First-principles data

| Compound | Symmetry | Functional | Remark | Net magnetic moment [μB/atom] |
|---|---|---|---|---|
| rock-salt MnO | Fm-3m | HSEsol | in its own antiferromagnetic order | 0.0 |
| MnPS$_3$ | C2/m | r2SCAN+rVV10 | in its own antiferromagnetic order | 0.0 |
| B2 AlRu | Pm$\bar{3}$m | AM05 | - | 0.0 |
| Tl-2212 (Ba$_2$CaCu$_2$O$_8$Tl$_2$) | - | DFT (PBEsol) | - | 0.0 |